Formula  Symmetry  System  Functional  Remark  Result
monoclinic HfO2  P21/c  interstitial W, in its lowest form at each charge  DFT-r2SCAN  not checked against measurements  transition level above valence band (+2/+1) 3.10 eV; pressure coefficient of the transition level's height above the valence band (+2/+1) 26 meV/GPa; pressure coefficient of the transition level's depth below the conduction band (+2/+1) -20 meV/GPa
alpha-Al2O3  R-3c, no. 167  H-Mg pair (H(i)–Mg(Al)), spin state with total moment 0 μB for defect charge 0 and 1 μB for defect charge -1, metastable form of the defect at charge 0  DD-r2SCAN  one charge is never the lowest (negative U)  transition level above valence band (0/-1) 7.39 eV; transition level below conduction band (0/-1) 2.76 eV